Calculated properties

- amorphous InGaZnO4 with a low mass density of 5.24 g cm⁻³, O atom (bonded to 2 In and 2 Zn; 3.74 Å from the defect) at an O vacancy holding two H (charge 0; as two H on metals; the missing O was bonded to 2 In and 2 Zn; nearest metals In at 1.9 Å, In at 2.2 Å, Zn at 2.3 Å, Zn at 2.3 Å and Ga at 3.4 Å): LAK on r2SCAN geometries (remark: such values missed their lab check; a learned potential made the glass) quadrupole coupling C_Q of ¹⁷O 1.77 MHz